Calculations on Ba3La3Cu6O14 [Fmm2, #42] with r2SCAN+rVV10 yield a volume per atom of 13.4 Å³/atom.
Calculations on Ba3(PSe4)(PO4) [P-1, #2] with r2SCAN meta-GGA yield a volume per atom of 23.1 Å³/atom.
Calculations on AgBiW2O8 [C2/m, #12] with r2SCAN meta-GGA yield a volume per atom of 13.4 Å³/atom.
Calculations on GaOF [Cmmm, #65] with HSE06 hybrid DFT yield a volume per atom of 10.6 Å³/atom.